With a mean-field microkinetic model on RPBE//rev-vdW-DF2 (worse than guessing on published processes), we obtain for thermal ALD of ScSi on Sc/Si-terminated ScSi(010) (axes c < a < b) from ScCp2Cl, then Si3H8 (doses: 10 Pa for 2 s then 100 Pa for 10 s, with 5 s purges) (remark: this model missed its lab check; the model has no silicide that is richer in Si; the model has no sink for the precursor's carbon, so any that stays limits growth; no growth of ScSi; that may be false, as this functional puts deposition too far uphill) a net Sc growth per cycle at 100 °C of 0.00 atoms/nm².